| Crystal | Symmetry | Case | Functional | Remark | Volume change per Al atom relative to the pure host [Å^3] |
|---|---|---|---|---|---|
| gallium(III) nitride | P63mc, No. 186 | ordered alloy with aluminum at a site fraction x = 1/2 on the gallium sublattice, WZ structure, P3m1 GaAlN2 cell, charge state q = 0, Al substituted on whole (0001) planes | r²SCAN | good to about 1 Å³ | -2.0 |